When In3AuSr4 (No. 123) is calculated with r2SCAN, the colour CIELAB (L*) is 80, the colour CIELAB (a*) is 5, the colour CIELAB (b*) is 3 and the colour CIELAB (C*) is 6. We ran r2SCAN on Al4Au4Pd5 (No. 87) and found that its colour CIELAB (L*) is 80, its colour CIELAB (a*) is 3, its colour CIELAB (b*) is 4 and its colour CIELAB (C*) is 5. We ran r2SCAN on W2Zr2C3 (No. 12) and found that its colour CIELAB (L*) is 75, its colour CIELAB (a*) is -2, its colour CIELAB (b*) is 2 and its colour CIELAB (C*) is 3. We ran r2SCAN+rVV10 on Sr2PdBr (P21/m) and found that its colour CIELAB (L*) is 60, its colour CIELAB (a*) is 6, its colour CIELAB (b*) is 7 and its colour CIELAB (C*) is 9. When GaPdV2 (No. 123) is calculated with r2SCAN, the colour CIELAB (L*) is 77, the colour CIELAB (a*) is -2, the colour CIELAB (b*) is -1 and the colour CIELAB (C*) is 2. We ran r2SCAN on Ni4TiZr (No. 216) and found that its colour CIELAB (L*) is 84, its colour CIELAB (a*) is 4, its colour CIELAB (b*) is 7 and its colour CIELAB (C*) is 8. When Sc6Ru5Si (Cmmm) is calculated with r2SCAN, the colour CIELAB (L*) is 73, the colour CIELAB (a*) is 1, the colour CIELAB (b*) is 4 and the colour CIELAB (C*) is 5. We ran r2SCAN on Sn3As2P (No. 139) and found that its colour CIELAB (L*) is 89, its colour CIELAB (a*) is -2, its colour CIELAB (b*) is 1 and its colour CIELAB (C*) is 2. When HfTi (Cmcm) is calculated with r2SCAN, the colour CIELAB (L*) is 81, the colour CIELAB (a*) is 1, the colour CIELAB (b*) is 3 and the colour CIELAB (C*) is 3. When Ir2Ca2Ge2C (No. 12) is calculated with r2SCAN, the colour CIELAB (L*) is 69, the colour CIELAB (a*) is 4, the colour CIELAB (b*) is -2 and the colour CIELAB (C*) is 4. We ran r2SCAN on Au4LaCa3 (No. 229) and found that its colour CIELAB (L*) is 83, its colour CIELAB (a*) is 0.00, its colour CIELAB (b*) is 36 and its colour CIELAB (C*) is 36. When Ga4Ni2Ca3 (No. 12) is calculated with r2SCAN, the colour CIELAB (L*) is 82, the colour CIELAB (a*) is 0.00, the colour CIELAB (b*) is 9 and the colour CIELAB (C*) is 9. When AgPd5Y2 (No. 139) is calculated with r2SCAN, the colour CIELAB (L*) is 79, the colour CIELAB (a*) is -2, the colour CIELAB (b*) is -2 and the colour CIELAB (C*) is 3. When YLa3O (No. 221) is calculated with r2SCAN+rVV10, the colour CIELAB (L*) is 86, the colour CIELAB (a*) is 0.00, the colour CIELAB (b*) is 5 and the colour CIELAB (C*) is 5. When BiAgSr (No. 62) is calculated with r2SCAN+rVV10, the colour CIELAB (L*) is 76, the colour CIELAB (a*) is -1, the colour CIELAB (b*) is -5 and the colour CIELAB (C*) is 5. When YZr2N3 (P-3m1) is calculated with r2SCAN, the colour CIELAB (L*) is 91, the colour CIELAB (a*) is -14, the colour CIELAB (b*) is 66 and the colour CIELAB (C*) is 67.